When trigonal MoWSe2Te2 [P3m1, trigonal] ((2+2) SL) is calculated with MACE-MPA-0+D3(BJ) (machine-learned potential), the heat of formation is -0.39 eV/atom. We ran DFT (PBE) on monoclinic iridium platinum cobalt silicide IrPtCo2Si4 [Pm, monoclinic] ((2+2) SL) and found that its mean bond length at the Pt site for 10-fold coordination is 2.646 Å and its mean bond length at the Ir site for 10-fold coordination is 2.629 Å. When a freestanding sheet of molybdenum sulfide MoS2 (bilayer, 180° twist, S above a hollow site) is calculated with WC, the calculated minimum direct band gap is 1.788 eV. When rhombohedral LaYCF [R3m, rhombohedral] ((1+1) SL) is calculated with optB88-vdW, the average DOS within approximately ±0.4 eV of the Fermi level is 0.349 states/eV per atom. We ran DFT (PBE) on tetragonal InGaAsP [P-4m2, tetragonal] ((4+4) SL) and found that its volume is 25.0 Å³/atom. We ran PET-MAD-S 1.6+D3(BJ) (machine-learned potential) on a freestanding sheet of bismuth sulfide Bi2S3 (parallel-stacked bilayer, S on top of Bi) and found that its binding energy per unit area between the two layers is 0.321 J m⁻². When Nb2AsP [Pmn21] (2 + 2 superlattice) is calculated with DFT (PBEsol), the mean bond length at the As site for 6-fold coordination is 2.605 Å. We ran PBE+D3(BJ) on a freestanding sheet of NiClBr and found that its lattice parameter a is 3.550 Å, its average nearest-neighbor distance ⟨d_NN⟩ is 2.447 Å and its thickness between the outermost atoms is 2.732 Å. When a freestanding sheet of gallium selenide GaSe (bilayer, 180° twist, Se above a hollow site) is calculated with r2SCAN+D3(BJ), the lattice parameter a is 3.754 Å, the average nearest-neighbor distance ⟨d_NN⟩ is 2.445 Å, the thickness between the outermost atoms is 12.77 Å and the center-to-center interlayer distance is 8.016 Å. When monoclinic cobalt nickel aluminum silicide CoNi3Al4Si4 [Cm, monoclinic] ((2+2) SL) is calculated with DFT (LDA), the average DOS within approximately ±0.4 eV of the Fermi level is 0.374 states/eV per atom. We ran DFT (PBE) on monoclinic scandium niobium vanadium silicide Sc2NbVSi4 [Pm, monoclinic] ((1+1) SL) and found that its volume is 16.1 Å³/atom. When monoclinic Hf2Ti2CN [P2, monoclinic] ((2+2) SL) is calculated with DFT (PBEsol), the mean bond length at the Ti site for 3-fold coordination is 2.106 Å and the mean bond length at the Hf site for 3-fold coordination is 2.213 Å.